r2SCAN meta-GGA predicts that Al on Zr's site next to La on Zr's site in monoclinic ZrO2 in P21/c has a lowest energy found relative to the nearest pair (charge -2, 4.56 Å apart) of 0.56 eV. r2SCAN meta-GGA gives a substitutional Te impurity at the P site complexed with a vacant Ga site in GaP a lowest energy found relative to the nearest pair (charge -2, 4.52 Å apart) of 0.94 eV. r2SCAN meta-GGA gives Al on C's site next to Ge on C's site in C in Fd-3m a lowest energy found relative to the nearest pair (charge -1, 2.52 Å apart) of -3.24 eV, a lowest energy found relative to the nearest pair (charge -1, 2.95 Å apart) of -3.35 eV and a lowest energy found relative to the nearest pair (charge -1, 3.56 Å apart) of -3.06 eV. r2SCAN meta-GGA predicts that C on O's site next to Ge on Ga's site in β-Ga2O3 in C2/m has a lowest energy found relative to the nearest pair (charge -1, 3.4 Å apart) of 0.88 eV, a lowest energy found relative to the nearest pair (charge -1, 3.57 Å apart) of 0.98 eV, a lowest energy found relative to the nearest pair (charge -1, 4.23 Å apart) of 0.89 eV, a lowest energy found relative to the nearest pair (charge -1, 4.34 Å apart) of 0.85 eV and a lowest energy found relative to the nearest pair (charge -1, 4.41 Å apart) of 1.03 eV. r2SCAN meta-GGA predicts that a substitutional Al impurity at the Ge site complexed with a substitutional Ga impurity at the Ge site in rutile GeO2 in P42/mnm has a lowest energy found relative to the nearest pair (charge -2, 4.41 Å apart) of -0.14 eV. r2SCAN meta-GGA predicts that a substitutional As impurity at the N site complexed with a substitutional In impurity at the Ga site in GaN has a lowest energy found relative to the nearest pair (charge 0, 3.23 Å apart) of -0.61 eV, a lowest energy found relative to the nearest pair (charge 0, 3.73 Å apart) of -0.39 eV, a lowest energy found relative to the nearest pair (charge 0, 3.74 Å apart) of -0.34 eV and a lowest energy found relative to the nearest pair (charge 0, 4.54 Å apart) of -0.19 eV. r2SCAN meta-GGA predicts that a substitutional Sn impurity at the Hf site complexed with a substitutional Sr impurity at the Hf site in monoclinic HfO2 has a lowest energy found relative to the nearest pair (charge -2, 4.54 Å apart) of 0.17 eV. r2SCAN meta-GGA gives a substitutional Ga impurity at the Al site complexed with a substitutional Y impurity at the Al site in AlN a lowest energy found relative to the nearest pair (charge 0, 4.37 Å apart) of -0.02 eV.